Simulation summary

GGA-PBEsol run on Hf4Bi5Sb3 (space group Fmm2) finished: formation energy referenced to the P4/nmm phases of HfSb2 and HfBi2 = 4.377 meV atom⁻¹
GGA-PBEsol run on Hf4Bi7Sb (space group I-42m) finished: formation energy referenced to the P4/nmm phases of HfSb2 and HfBi2 = -3.662 meV atom⁻¹